Q: What does LDA give for KIF$_2$ (P6$_3$/mmc)?
A: The frequency of the lowest Γ-point optical mode (negative values denote imaginary frequencies) is -41.24 cm-1.

Task: estimate the r2SCAN result for YScIn$_2$N$_4$ (Cmmm).
Answer: E$_{form}$ -1.0 eV/atom

Task: estimate the PBEsol result for Mg$_2$Cd$_3$SeTe$_4$ (R3m).
Answer: cell volume per atom 32 Å3/atom

Task: estimate the r²SCAN0 result for Sb$_4$Se$_4$BrCl$_3$ (P3m1) (under uniaxial strain of -2.4% in the [1$\bar{1}$00] direction).
Answer: calculated E$_g$^dir 2.272 eV

Q: What does r²SCAN+D4 give for CaF$_2$ (Fm$\bar{3}$m) (under uniaxial strain of +1% in the [110] direction)?
A: The static relative permittivity is 7.
Experiment gives unstrained CaF2 (Fm-3m) a static permittivity of 6.76 (at 0.1 MHz).

Task: estimate the r2SCAN result for Ta2TiMo9 (Immm).
Answer: mean Ti–neighbor distance (8 nearest neighbors) 2.740 Å

Task: estimate the PBEsol+DMFT result for MnGaO$_3$ (P6$_3$/mmc) (same cell size and shape as NiGaO$_3$).
Answer: largest local d moment surviving at long times in the paramagnet 3.911 μB and instantaneous d-shell moment (maximum over sites) 3.983 μB

Task: estimate the rev-vdW-DF2 result for Ba$_4$Mg$_2$PdAuSn$_4$ (Imm2) (remark: doubtful: it includes the strain energy of another functional's geometry).
Answer: E$_{form}$ -0.6 eV/atom

Task: estimate the LDA result for SnPbS$_4$ (I422) (remark: doubtful: it includes the strain energy of another functional's geometry).
Answer: alloy formation enthalpy from the I4/mcm parent compounds PbS$_2$ and SnS$_2$ 2.244 meV per atom

Task: estimate the r2SCAN result for PtSiS (Pca2$_1$).
Answer: effective mass of electrons 0.27 m₀

Q: What does PET-OMAD-S (machine-learned potential) give for TaV2Ga (P4/mmm)?
A: The elastic stiffness coefficient c$_{44}$ is 69.74 GPa, the Poisson's ratio (Hill) is 0.324, the polycrystalline longitudinal sound velocity is 4.974 km/s, the polycrystalline shear wave velocity is 2.537 km/s and the θ$_D$ from the mean sound velocity is 347.0 K.

Q: What does HISS give for TaW$_3$ (Immm)?
A: The calculated energy band gap is 0.0 eV.

Q: What does PBEsol give for CsTiO$_6$Cl (P312)?
A: The frequency of the lowest Γ-point optical mode (negative values denote imaginary frequencies) is 17.22 cm-1, the average electronic part of the relative permittivity is 3.996 and the isotropically averaged refractive index n(λ → ∞) is 1.999.

Task: estimate the PBEsol result for ordered Hf$_{0.5}$Zr$_{0.5}$Ag (P4mm).
Answer: room-temperature resistivity 15 μΩ-cm

Task: estimate the PBEsol result for SrZn$_2$Y (Fm$\bar{3}$m).
Answer: cell volume per atom 24 Å3/atom

Task: estimate the AK13 result for PbB$_2$SiO$_6$ (R$\bar{3}$) (same cell size and shape as PbB$_2$GeO$_6$).
Answer: average electronic part of the relative permittivity 3.387, isotropically averaged refractive index n(λ → ∞) 1.840 and n$_e$ − n$_o$ -0.063